Calculated properties

Crystal & Case & Functional & Remark & Result \\
\hline
dissociation of adsorbed OCCH$_{2}$CC(O)O into adsorbed CCH$_{2}$CC(O)O and O on Ir(100) & - & optB88-vdW//rev-vdW-DF2 & not checked against measurements & reaction energy (each species adsorbed separately) -0.05 eV \\
the reaction SiH3CH3* → CH3* + SiH3* on Si-terminated Mo3Si(110) precovered with 8.9 Si per nm² & 1.35 nm² cell & rev-vdW-DF2 & not checked against measurements & reaction energy (each species adsorbed separately) -0.92 eV \\
Si0.5Ge0.5(100)-(2×1), with one H on each dimer atom & etch step (*Ge)2(*SiH)Ge• + SF4(g) → (*Ge)2(*SiH)GeF + SF3(g) (the dangling bond taking F from SF4), 1.22 nm² cell & HSE06-D3(BJ)//r2SCAN+rVV10 with a ωB97M-V cluster correction & not checked against measurements; a structure isn't fully relaxed; one random arrangement of the alloy & reaction energy (from the separated reactants to the separated products) -0.69 eV \\
H-terminated GaN(000$\bar{1}$) apart from the reaction site & reaction C2H5* + H* → C2H6(g) (recombinative desorption) at two neighbouring top atoms (N-C2H5 and N-H), H on 3 of every 4 surface atoms, 1.05 nm² slab cell & HSE06-D3(BJ)//r2SCAN+rVV10 & not checked against measurements; its electronic state is in doubt & reaction energy (to the adsorbed products, before desorption) 3.87 eV; desorption energy of the gaseous product 0.33 eV \\
surface reaction SiBrI$_{3}$* → SiBrI$_{2}$* + I* over ZrSi$_{2}$(021), Si-terminated, axes c < a < b & - & r2SCAN+rVV10//rev-vdW-DF2 & not checked against measurements; an adsorbed state has a lower form, perhaps behind a barrier & reaction energy (each species adsorbed separately) -2.12 eV \\
the reaction Rh(cyclo[CH2CH2CHCHCH2CHCHCH])(Cp)* → Rh(Cp)* + cyclo[CH2CH2CHCHCH2CHCHCH]* on Rh(100) & - & optB88-vdW//rev-vdW-DF2 & this method puts whole depositions too far uphill; an adsorbate's ring lies on the surface, and has nearly left its metal & reaction energy (each species adsorbed separately) -0.67 eV \\
splitting of adsorbed SiClI$_{3}$ into adsorbed SiI$_{3}$ and one chlorine adatom on the silicon-terminated (10$\bar{1}$1) plane of hexagonal MoSi$_{2}$ & - & rev-vdW-DF2 & not checked against measurements; the surface itself rearranges; an adsorbate has partly split & reaction energy (each species adsorbed separately) -1.47 eV \\
amorphous InGaZnO4 & reaction In-O + HCl → In-Cl + H-O of one molecule with one In-O bond, at one 2.09 Å bond picked for a low transition state and for a low product, with the attacked In bonded to 5 O, and the leaving O to 1 Zn and 2 In at angles of 93° and 132° to the bond & r2SCAN+rVV10 & this method missed its lab check on reaction energies; a learned potential made the glass; other bonds change too; the search is unsure in glasses with a metal; the molecule falls apart with no barrier; includes a lasting rearrangement of the glass & reaction energy (from the free gas and the empty glass, negative if favourable) -0.63 eV \\
surface reaction Hf(NH)Br$_{4}$_ads → Hf(NH)Br$_{3}$_ads + Br_ads on HfN(100), Hf/N termination & - & rev-vdW-DF2 & this method puts whole depositions too far uphill & reaction energy (each species adsorbed separately) -0.66 eV \\
amorphous SiO2 with 4.1 OH per nm² & reaction O-H* + O-Ge(OH)3* → (O)2Ge(OH)2* + H2O (condensation; following O-H* + GeCl4 → O-GeCl3* + HCl and then O-GeCl3* + H2O → O-GeCl2(OH)* + HCl and then O-GeCl2(OH)* + H2O → O-GeCl(OH)2* + HCl and then O-GeCl(OH)2* + H2O → O-Ge(OH)3* + HCl; the grafted Ge is bonded to one O of the surface), 1.45 nm² cell & HSE06-D3(BJ)//r2SCAN+rVV10 with a CCSD(T) cluster correction & not checked against measurements; one patch of a glass that a learned potential made & reaction energy (to the separated products) 0.20 eV \\
slab of Ge(111) whose top-layer atoms are each capped with one H & etch step (*Ge)GeH(OH)2 → *GeH + Ge(OH)2(g) (Ge(OH)2 leaving), periodic slab with a lateral area of 1.25 nm² & RPBE//r2SCAN+rVV10 & r2SCAN+rVV10 missed its lab check on desorption & reaction energy (to the separated products) 0.15 eV; desorption energy of the gaseous product -0.11 eV \\
reaction Al(CH3CH(CH2)CH3)2(Cp)* → Al(CH3CH(CH2)CH3)2* + (Cp)* on Al-terminated D023-ZrAl3(110) & - & rev-vdW-DF2 & this method puts whole depositions too far uphill & reaction energy (each species adsorbed separately) -0.59 eV \\
surface reaction CH$_{3}$NC(CH$_{3}$)NCH$_{2}$_ads → CH$_{3}$NC(CH$_{3}$)NCH_ads + H_ads on RuAl(110), Al/Ru termination & - & RPBE//rev-vdW-DF2 & not checked against measurements & reaction energy (each species adsorbed separately) -0.54 eV \\
reaction Sc(Me-amd)2* + H* → Sc(Me-amd)* + HMe-amd* on Sc/Si-terminated ScSi(010) (axes c < a < b) & HMe-amd: N,N'-dimethylacetamidine, Me-amd: N,N'-dimethylacetamidinate & RPBE//rev-vdW-DF2 & this method puts whole depositions too far uphill & reaction energy (each species adsorbed separately) 2.18 eV \\
conversion of adsorbed HCOOH to adsorbed HCOO plus adsorbed hydrogen on Ru(0001) covered beforehand by 1.3 hfac per nm² & 1.59 nm² cell, hfac: hexafluoroacetylacetonate & r2SCAN+rVV10//rev-vdW-DF2 & not checked against measurements; an adsorbed state may be short-lived & reaction energy (each species adsorbed separately) -1.07 eV \\
CuCl (110) & ligand transfer Cl* + BBr3 → Br* + BClBr2, which hands Br to a top Cu atom (originally bonded to 3 Cl), lateral cell area of 1.60 nm² & r2SCAN+rVV10 & not checked against measurements; the ligand ends on another atom; the whole slab distorted, so it may not be the real surface & reaction energy (from the separated reactants to the separated products) -0.09 eV \\